First-principles data

At the DFT-r2SCAN level, trigonal FeH6LiNa2 (P-3m1) (spins parallel) shows a near-Fermi-level density of states (DOS, window half-width ≈ 0.4 eV) of 0.272 states/eV per atom, a spin polarisation in the vicinity of the Fermi level of -100 % and a highest spin magnetic moment among all atomic sites of 1.098 μ_B. According to DFT-r2SCAN, Hf3TiSe7Te (P3m1) (on the lattice of Hf3ZrSe7Te) has a near-Fermi-level density of states (DOS, window half-width ≈ 0.4 eV) of 0.213 states/eV per atom. According to vdW-DF3-opt2, monoclinic MoPt2S8Sn (P2/m) has a near-Fermi-level density of states (DOS, window half-width ≈ 0.4 eV) of 0.305 states/eV per atom. At the DFT-PBEsol level, MnFeSn (Pnma) (-3.6% biaxial strain in the (001) plane) shows a near-Fermi-level density of states (DOS, window half-width ≈ 0.4 eV) of 0.827 states/eV per atom, a spin polarisation in the vicinity of the Fermi level of -32.89 %, a highest spin magnetic moment among all atomic sites of 2.610 μ_B, an E_strain of 31.95 meV atom⁻¹ and an average of the two in-plane principal stresses (tension taken as positive) of -10.25 GPa. At the DFT (LDA) level, trigonal S6Se4Sn3V2 (P3m1) (remark: doubtful: the cells may differ in a second way, such as a distortion that only some of them made, so their differences needn't come from the stated change) shows a near-Fermi-level density of states (DOS, window half-width ≈ 0.4 eV) of 0.411 states/eV per atom. At the r²SCAN+D3(BJ)-ATM+SOC level, La3Pd4Ag4 (Immm) (on the lattice of La3Pd4Zn4) shows a near-Fermi-level density of states (DOS, window half-width ≈ 0.4 eV) of 0.448 states/eV per atom. According to PBEsol+D3(BJ), orthorhombic CeIn2 (Cmmm) has a near-Fermi-level density of states (DOS, window half-width ≈ 0.4 eV) of 3.169 states/eV per atom and a highest spin magnetic moment among all atomic sites of 0.676 μ_B. According to DFT-r2SCAN, trigonal Co3Hf2Zn (P-3m1) has a near-Fermi-level density of states (DOS, window half-width ≈ 0.4 eV) of 0.483 states/eV per atom and a highest spin magnetic moment among all atomic sites of 1.103 μ_B. At the r²SCAN+rVV10 level, trigonal NbSe8Sn2Ti (P3m1) (-1% biaxial strain in the (0001) plane) shows a near-Fermi-level density of states (DOS, window half-width ≈ 0.4 eV) of 0.270 states/eV per atom, an E_strain of 2.232 meV atom⁻¹ and an average of the two in-plane principal stresses (tension taken as positive) of -1.516 GPa. At the DFT-r2SCAN level, Y3ScGa2Se6 (Cm) (+0.8% biaxial strain in the (100) plane) shows a near-Fermi-level density of states (DOS, window half-width ≈ 0.4 eV) of 0.465 states/eV per atom, an E_strain of 0.958 meV atom⁻¹ and an average of the two in-plane principal stresses (tension taken as positive) of 0.807 GPa. According to DFT-HSE06, hexagonal La5Zn3 (P6_3/mcm) has a near-Fermi-level density of states (DOS, window half-width ≈ 0.4 eV) of 0.982 states/eV per atom. At the DFT-r2SCAN level, Ti4Co8Sn3Si (R-3m) shows a near-Fermi-level density of states (DOS, window half-width ≈ 0.4 eV) of 0.231 states/eV per atom and a highest spin magnetic moment among all atomic sites of 1.235 μ_B. According to OFR2, tetragonal Au2MnPt9 (P4/mmm) (+1.5% biaxial strain in the (100) plane) has a near-Fermi-level density of states (DOS, window half-width ≈ 0.4 eV) of 0.939 states/eV per atom, a spin polarisation in the vicinity of the Fermi level of 5.60 % and a highest spin magnetic moment among all atomic sites of 3.851 μ_B. According to BEEF-vdW, Ru6CuRhAl16 (C2/m) (+3% biaxial strain in the (001) plane) has a near-Fermi-level density of states (DOS, window half-width ≈ 0.4 eV) of 0.287 states/eV per atom. At the DFT-PBEsol level, orthorhombic AgNi (Pmma) (no spin) shows a near-Fermi-level density of states (DOS, window half-width ≈ 0.4 eV) of 1.719 states/eV per atom and an energy with respect to the ferromagnetically initialized state of 2.62 meV per Ni atom. According to HISS, Sr9Cd4Bi9 (Pbam) has a near-Fermi-level density of states (DOS, window half-width ≈ 0.4 eV) of 0.238 states/eV per atom.